[r2SCAN] C in Fd-3m, Al on C's site next to a vacancy of C, net spin 2 μB at charge -1 and 1 μB at charge -2 (remark: from an extrapolated curve; such values missed their lab check): E(q = -2, R_eq of q = -1) − E(q = -2, R_eq of q = -2) = 0.03 eV, dimensionless Huang–Rhys coupling constant S for the defect relaxing in charge state -2 from its charge -1 geometry = 0.34